Calculated properties

* low-density a-InGaZnO4 model with ρ = 4.75 g·cm⁻³, O atom (neighbours Ga at 1.99 Å (which has 5 O), Ga at 2.00 Å (5 O), In at 2.22 Å (5 O), In at 2.27 Å (6 O)), defect-free, quenched sample 5, 1 eV broadening, energy scale calibrated to ZnO's measured peak: r²SCAN with half a core hole (remark: such values missed their lab check; a learned potential made the glass) onset of the O K-edge absorption (where the cross-section reaches 0.25 Mb) 531.72 eV, centroid of the O K-edge absorption (over 528 to 548 eV) 538.94 eV, peak energy of the O K-edge absorption (1st of 3 peaks) 534.8 eV, peak energy of the O K-edge absorption (2nd of 3 peaks) 537.7 eV, peak energy of the O K-edge absorption (3rd of 3 peaks) 539.7 eV
* amorphous In-Ga-Zn oxide (In:Ga:Zn = 1:4:1), O atom (neighbours Ga at 1.83 Å (which has 4 O), Ga at 1.92 Å (5 O), Ga at 1.98 Å (5 O)), defect-free, quenched sample 1, 1 eV broadening, energy scale calibrated to ZnO's measured peak: LAK with a full core hole on r²SCAN geometries (remark: such values missed their lab check; a learned potential made the glass) onset of the O K-edge absorption (where the cross-section reaches 0.25 Mb) 532.45 eV, centroid of the O K-edge absorption (over 528 to 548 eV) 539.06 eV, peak energy of the O K-edge absorption (1st of 4 peaks) 535.0 eV, peak energy of the O K-edge absorption (2nd of 4 peaks) 538.3 eV, peak energy of the O K-edge absorption (3rd of 4 peaks) 542.2 eV, peak energy of the O K-edge absorption (4th of 4 peaks) 545.8 eV